Within r2SCAN+rVV10, the band of the O-C stretch of CH3 bonded to O (the 2nd highest in wavenumber of 3 such; one mode per cell) at the reacting site before the step O-Hf(OMe)3* + H2O → O-Hf(OH)(OMe)2* + MeOH (earlier: Hf(OMe)4 monomer binds at O-H and loses OMe as MeOH) on α-cristobalite SiO2(101) with 4.9 single silanols per nm² (1.6 nm² cell) (remark: such values missed their lab check in r2SCAN+rVV10) is found to have a vibrational frequency in the harmonic approximation of 1108 cm-1.